Calculated properties

When a short-circuited W(110)/Hf0.5Zr0.5O2(001)/W(110) capacitor with a polar Pca2_1 film (8 cation layers, chemically ordered alloy, body-centered cubic W strained into lattice match with the film, sharp-interface monodomain model, P relative to Fm-3m fluorite, top-interface O excess of 1/2 per terminating cation, polarized from top to bottom) is calculated with PBEsol on r²SCAN+rVV10 geometries (remark: not checked against measurements), the out-of-plane electric field Ez inside the film (negative if antiparallel to P) is 2.1 MV/cm.
When a shorted capacitor of tetragonal (P4mm) BaTiO3 (001) between Ru(0001) electrodes (11 cation planes thick, ending in BaO, hcp Ru strained to fit the film, single domain) is calculated with TASK on r²SCAN+rVV10 geometries (remark: not checked against measurements; an interface reacted), the out-of-plane electric field Ez inside the film (negative if antiparallel to P) is 0.6 MV/cm.
When a ferroelectric Pca2_1 Hf0.5Zr0.5O2(001) film sandwiched between B-terminated TiB2(0001) electrodes under short-circuit conditions (monodomain ordered-alloy ferroelectric 8 cation layers thick, AlB2-type TiB2 constrained to its in-plane lattice, abrupt interfaces, polarization with respect to Fm-3m fluorite) is calculated with RPBE on r²SCAN+rVV10 geometries (remark: not checked against measurements), the out-of-plane electric field Ez inside the film (negative if antiparallel to P) is 5.6 MV/cm.
We ran PBEsol on r²SCAN+rVV10 geometries on a ferroelectric Pca2_1 Hf0.5Zr0.5O2(001) film sandwiched between O-terminated IrO2(100) electrodes under short-circuit conditions (8 cation planes thick, ordered alloy, rutile IrO2 strained to fit the film, abrupt single-domain model, polarization counted from cubic fluorite, with 1/2 O added for each outermost cation at its top interface, polarized toward the top interface, reached by spontaneous reversal from the opposite polarity) (remark: not checked against measurements) and found that its out-of-plane electric field Ez inside the film (negative if antiparallel to P) is -5.2 MV/cm.
When a shorted capacitor of polar (Pca21) ZrO2 (001) between NiAl(110) electrodes (8 cation planes thick, CsCl-type NiAl strained to fit the film, abrupt single-domain model, polarization counted from cubic fluorite) is calculated with LDA on r²SCAN+rVV10 geometries (remark: not checked against measurements; the electrode is strained by up to 7.8%; an electrode reconstructed), the out-of-plane electric field Ez inside the film (negative if antiparallel to P) is -1.0 MV/cm.
When a short-circuited Ir(110)/Hf0.5Zr0.5O2(100)/Ir(110) capacitor with a tetragonal (P42/nmc) film (8 cation planes thick, ordered alloy, clamped to the polar phase's lattice, pseudocubic indices, fourfold axis in the plane along the polar phase's long axis, fcc Ir strained to fit the film, abrupt single-domain model) is calculated with PBEsol on r²SCAN+rVV10 geometries (remark: not checked against measurements), the OOP electric field magnitude in the film is 0.0 MV/cm.
We ran PBEsol on r²SCAN+rVV10 geometries on a shorted capacitor of polar (Pca21) ZrO2 (001) between Pd(111) electrodes (8 cation planes thick, fcc Pd strained to fit the film, abrupt single-domain model, polarization counted from cubic fluorite) (remark: not checked against measurements; the electrode is strained by up to 5.9%) and found that its out-of-plane electric field Ez inside the film (negative if antiparallel to P) is 3.7 MV/cm.
When a shorted metal/ferroelectric/metal capacitor with a tetragonal BaTiO3 (001) film (space group P4mm) between a SrO-ended SrRuO3(001) bottom contact and a Pt(001) top contact (film 17 cation planes thick, TiO2-terminated, cubic perovskite SrRuO3 and fcc Pt both strained to fit the film, abrupt interfaces and a single domain, polarized downward, reached by spontaneous polarization reversal from up) is calculated with r²SCAN+rVV10 (remark: not checked against measurements; sensitive to spin; a band edge is near the Fermi level in r2SCAN+rVV10, so carriers may spill into the film), the out-of-plane electric field Ez inside the film (negative if antiparallel to P) is -0.6 MV/cm.
We ran r²SCAN+rVV10 on a ferroelectric Pca2_1 HfO2(001) film sandwiched between Ti-terminated TiC(111) electrodes under short-circuit conditions (8 cation layers, rock-salt TiC strained to match the film, abrupt interfaces, single domain, polarization referenced to cubic fluorite) (remark: not checked against measurements; the film became distorted at an interface) and found that its out-of-plane electric field Ez inside the film (negative if antiparallel to P) is -3.0 MV/cm.
We ran RPBE on r²SCAN+rVV10 geometries on a short-circuited Ag(110)/Hf0.5Zr0.5O2(001)/Ag(110) capacitor with a polar Pca2_1 film (thickness = 8 cation planes, ordered alloy configuration, misfit strain applied to the fcc Ag electrodes, abrupt interfaces and a single domain assumed, polarization w.r.t. nonpolar cubic fluorite) (remark: not checked against measurements; the electrode is strained by up to 6.8%; an electrode reconstructed) and found that its out-of-plane electric field Ez inside the film (negative if antiparallel to P) is -2.7 MV/cm.
We ran RPBE on r²SCAN+rVV10 geometries on a SrO-terminated SrMoO3(001) top electrode / P4mm BaTiO3(001) / SrO-terminated SrRuO3(001) bottom electrode stack in short circuit (17 cation planes thick, ending in TiO2, cubic perovskite SrRuO3 and cubic perovskite SrMoO3 strained to fit the film, abrupt single-domain model, polarized away from the top interface) (remark: not checked against measurements; sensitive to the k-mesh; sensitive to spin; a band edge is near the Fermi level in r2SCAN+rVV10, so carriers may spill into the film) and found that its out-of-plane electric field Ez inside the film (negative if antiparallel to P) is -0.8 MV/cm.
When a short-circuited Rh(111)/Hf0.5Zr0.5O2(001)/Rh(111) capacitor with a polar Pca2_1 film (thickness = 8 cation planes, ordered alloy configuration, misfit strain applied to the fcc Rh electrodes, abrupt interfaces and a single domain assumed, polarization w.r.t. nonpolar cubic fluorite) is calculated with LDA on r²SCAN+rVV10 geometries (remark: not checked against measurements; the electrode is strained by up to 5.4%), the out-of-plane electric field Ez inside the film (negative if antiparallel to P) is 3.0 MV/cm.
When a shorted capacitor of wurtzite Al0.67Sc0.33N (0001) between Mo(110) electrodes (8 cation planes thick, ordered alloy with zigzag chains of the rarer cation, bcc Mo strained to fit the film, abrupt single-domain model, with Hf in place of all the outermost cations at its top interface, polarized toward the top interface) is calculated with LDA on r²SCAN+rVV10 geometries (remark: not checked against measurements), the out-of-plane electric field Ez inside the film (negative if antiparallel to P) is 0.5 MV/cm.
We ran TASK on r²SCAN+rVV10 geometries on a shorted capacitor of tetragonal (P4mm) KNbO3 (001) between TiN(001) electrodes (16 cation planes thick, ending in NbO2 below and KO above, rock-salt TiN strained to fit the film, started as one domain, polarized away from the top interface) (remark: not checked against measurements; the electrode is strained by up to 6.0%; sensitive to the k-mesh; carriers spilled into the film in r2SCAN+rVV10, so barriers and fields reflect a pinned band edge, not the interface) and found that its out-of-plane electric field Ez inside the film (negative if antiparallel to P) is 0.3 MV/cm.
We ran PBEsol in Quantum ESPRESSO on r²SCAN+rVV10 geometries on a wurtzite-phase Al0.67Sc0.33N (0001) layer between two grounded N-terminated TiN (111) contacts (tFE = 8 cation layers, ordered alloy (minority-cation zigzag chains), B1-TiN strained to match the FE, single domain, abrupt electrode/FE interfaces) (remark: not checked against measurements; the electrode is strained by up to 5.6%) and found that its out-of-plane electric field Ez inside the film (negative if antiparallel to P) is 0.1 MV/cm.
We ran PBEsol on r²SCAN+rVV10 geometries on a short-circuited Mo(110)/Hf0.5Zr0.5O2(001)/Mo(110) capacitor with a polar Pca2_1 film (ordered-alloy slab of 8 cation planes, bcc Mo strained to fit the slab, abrupt single-domain approximation, all terminating cations at the upper interface exchanged for Sc with 1/2 O taken out there for each, upward polarization with respect to cubic fluorite) (remark: not checked against measurements; the film became distorted at an interface) and found that its out-of-plane electric field Ez inside the film (negative if antiparallel to P) is -3.5 MV/cm.